Calculated properties

clean Cu(111), Al atom (bonded to 3 C, and to 3 Cu of the surface) of intact adsorbed AlEt3, θ = 1.14 nm⁻² by RPBE ΔSCF on r²SCAN+rVV10 geometries (remark: its lab check passed, but had no case like this; its calibration, in a metal, may not carry over) => core-level Al 2p3/2 binding energy (from the Fermi level, calibrated to one measured line) 72.31 eV
HfAl2O5 (amorphous), reaction Hf-O + HF → Hf-F + H-O of one molecule with one Hf-O bond, at a typical 2.29 Å bond making Hf–O–Hf angles of 94° and 103°, target Hf bonded to 7 O, leaving O to 3 Hf by rev-vdW-DF2 on r²SCAN+rVV10 geometries (remark: the same calculation in r2SCAN+rVV10 missed its lab check on reaction energies; a learned potential made the glass; other bonds change too; the search is unsure in glasses with a metal; the molecule falls apart with no barrier) => reaction energy (from the free gas and the empty glass, negative if favourable) -0.35 eV
gas-phase dissociative electron attachment e⁻ + BCl2(acac) → BCl2 + acac⁻, acac: acetylacetonato by ωB97M-V//ωB97X-D3(BJ) (remark: not checked against measurements) => thermochemical threshold energy at 0 K 3.12 eV
a-InGaZnO (In:Ga:Zn = 1:1:2), O atom (bonded to 2 In and 1 Ga; 2.91 Å from the defect) at an O vacancy (charge +2; the missing O was bonded to 1 In, 1 Ga and 2 Zn; nearest metals Zn at 2.4 Å, In at 2.4 Å, Zn at 2.6 Å, Ga at 2.8 Å and Ga at 3.6 Å) by LAK on r²SCAN geometries (remark: such values missed their lab check; a learned potential made the glass; includes a lasting rearrangement of the glass) => quadrupole coupling C_Q of ¹⁷O -4.73 MHz